Simulation summary

crystal  space group  case  method  remark  result  measured
CuSeS  Pmn2₁  -  PBE+D3(BJ)  -  computed energy gap 0.00 eV  CuSeS (phase not stated): band gap 0 eV (a metal, no gap)
SnSi₅C₆  P3m1  neutral carbon-on-silicon antisite defect (site 1 of 5), 36-site supercell  RPBE+D3  -  computed width of the largest electronic gap close to E_F 0.744 eV; computed E_gap (HOMO-LUMO) 0.744 eV  -
RhNiAs  P4/nmm  (100) slab, t_film = 8.9 Å  GGA-PBEsol  -  DOS near E_F (about ±0.2 eV) 0.544 states/eV per atom  -
Na₂ZnTaO₄  P-6m2  -  r²SCAN  -  lattice parameter a 3.517 Å  -
Mg₂Ir₄GaSb  R-3m  neutral iridium vacancy (8-fold site), 32-site supercell  GGA-PBE  doubtful  DOS near E_F (about ±0.4 eV) 0.328 states/eV per atom  -
Hf₂CoCu  P4/mmm  neutral hafnium-on-cobalt antisite defect, 32-site supercell  r²SCAN  -  DOS near E_F (about ±0.4 eV) 0.783 states/eV per atom; spin polarisation of the electronic states near the Fermi level 9.01 %; net magnetic moment of the simulation cell (spin only) 5.742 μ_B; maximum spin magnetic moment on a single atom 1.370 μ_B  -
Bi₂Sb₂SeTe₅  -  2D sheet  GGA-PBEsol  -  E_vac − E_CBM 4.51 eV  -
TaMo  -  (010) surface slab, t_film ≈ 14 Å, surface ∥ parent {110}_cubic  r²SCAN  -  DOS near E_F (about ±0.2 eV) 0.735 states/eV per atom  -
SnSi₂CGe₂  I-4m2  -  GGA-PBEsol  doubtful  DOS near E_F (about ±0.2 eV) 0.322 states/eV per atom  -
IrPtSi₂  P2₁/m  (001) slab, t_film = 12.2 Å  GGA-PBE  -  computed energy gap 0.00 eV  -
Mg₂Zn₃Te₅  Imm2  (100) slab, t_film = 4.4 Å  GGA-PBEsol  -  avg. NN distance r_NN 2.597 Å; geometric slab thickness excluding atomic radii 3.147 Å; shortest nearest-neighbor distance 2.550 Å  -
Ge3Si2  Cm  Sn substituting for Ge (site 6 of 6), 1 in 18  PW91  doubtful: it includes the strain energy of another functional's geometry  substitutional energy 0.39 eV  -
Ta₂GaAl  Pmmm  (110) slab, t_film = 4.6 Å  GGA-PBE  -  work function φ 4.69 eV  -
VNbN₂  Cmc2₁  (110) slab, t_film = 11.8 Å  LDA  -  work function φ 3.22 eV  -
Bi2Sb2Se3Te2S  Cm  -  HSE06  -  computed energy gap 0.41 eV  -
Li₃BaGaTe₄  P-43m  neutral tellurium vacancy, 36 atoms per supercell, pure elements as reference  revPBE+D3(BJ)  doubtful: it includes the strain energy of another functional's geometry  energy of formation 0.51 eV  -
NaPd3O4  Pm-3n  Cd substituting for Na, 1 in 4  RPBE  doubtful  DOS near E_F (about ±0.4 eV) 0.395 states/eV per atom  -
GaAl3O6  R3  neutral Al vacancy (site 3 of 3), 40-atom cell, from the pure elements  LDA  -  energy of formation 12.87 eV  -
ZrNb2  Fmmm  (010) surface, 9.9 Å film  GGA-PBE  -  work function φ 4.28 eV  -
Sn2PtS3Se3  Cm  neutral Se vacancy (site 1 of 3), 36-atom cell, from the pure elements  GGA-PBEsol  doubtful: it includes the strain energy of another functional's geometry  energy of formation 1.64 eV  -
CoNiO₄  P2/m  -  GGA-PBEsol  -  DOS near E_F (about ±0.2 eV) 0.513 states/eV per atom; spin polarisation of the electronic states near the Fermi level -67.89 %; maximum spin magnetic moment on a single atom 0.701 μ_B  -
CoCu  R-3m  neutral Cu vacancy, 32-atom cell  GGA-PBEsol  -  DOS near E_F (about ±0.4 eV) 1.010 states/eV per atom; spin polarisation of the electronic states near the Fermi level -64.74 %; net magnetic moment of the simulation cell (spin only) 25.11 μ_B; maximum spin magnetic moment on a single atom 1.608 μ_B  -
ScNbInC  P6₃mc  (10-10) slab, t_film = 14.1 Å  GGA-PBE  -  work function φ 3.35 eV  -
Ti₂Pd₃Si₂  R3m  tungsten atom occupying a titanium lattice site (11-fold site), 1 in every 8 substituted  PET-OMAD-S (machine-learned potential)  -  substitutional energy 2.69 eV  -
GeSi5N8  I-4  O substituting for N (next to 1 Ge and 2 Si), 1 in 16  GGA-PBE  -  net magnetic moment of the simulation cell (spin only) 1 μ_B; maximum spin magnetic moment on a single atom 0.138 μ_B  -
PdBi  P6₃/mmc  -  GGA-PBE  -  DOS near E_F (about ±0.4 eV) 0.509 states/eV per atom  -
Mg₂CaCl₆  C2/m  2D sheet, 1-layer slab  PET-OMat-S+D3(BJ) (machine-learned potential)  -  E_form -2.26 eV atom⁻¹  -
MnSb  P63/mmc  (10-10) surface, 6.9 Å film  vdW-DF2  -  DOS near E_F (about ±0.2 eV) 0.596 states/eV per atom; spin polarisation of the electronic states near the Fermi level 12.85 %; maximum spin magnetic moment on a single atom 3.480 μ_B  -
β-trisilicon tetranitride  -  neutral nitrogen vacancy (site 1 of 2), 28-site supercell  GGA-PBE  doubtful  net magnetic moment of the simulation cell (spin only) 0.999 μ_B; maximum spin magnetic moment on a single atom 0.103 μ_B  -
B1 lead(II) telluride  -  -  GGA-PBEsol  -  lattice parameter a 6.444 Å  a = 6.462 Å (rocksalt, 300 K)
Al₂SeS  R3m  neutral aluminum vacancy (next to 1 Al and 3 Se), 28-site supercell  PBE+D3(BJ)  -  net magnetic moment of the simulation cell (spin only) 0.933 μ_B; maximum spin magnetic moment on a single atom 0.046 μ_B  -
TiNbCN  R3m  (11-20) slab, t_film = 4.6 Å  vdW-DF-C09  -  work function φ 3.77 eV  -